With rev-vdW-DF2, we obtain for the elementary step *SiH → *H + *Si on Mo(110) (remark: not checked against measurements) a ΔrE for separately adsorbed species of -0.37 eV.
With r2SCAN+rVV10, we obtain for the reaction [C2H3O2]* + AlMe3 → Me* + [C2H3O2]AlMe2* (AlMe3 = trimethylaluminium) at a full inhibitor layer of acetic acid (bound by AcOH → C2H3O2* + ½ H2; 7.6 per nm²), less one molecule per cell, on bare Ru(0001) (1.57 nm² cell) (remark: not checked against measurements) an E(adsorbed products) − E(separated reactants) of -1.97 eV.
Calculations on the reaction CCTBA → Co2(CO)5(C6H10)* + CO (CCTBA = dicobalt hexacarbonyl tert-butylacetylene) on a-SiO2 (4.1 OH/nm²) (surface cell area 1.45 nm²) with rev-vdW-DF2//r2SCAN+rVV10 (remark: not checked against measurements; one patch of a glass that a learned potential made; the slab has a lower form) yield an E(adsorbed products) − E(separated reactants) of 0.50 eV, an overall reaction energy, separated reactants to separated products of 0.72 eV and an energy required to desorb the gaseous product of 0.21 eV.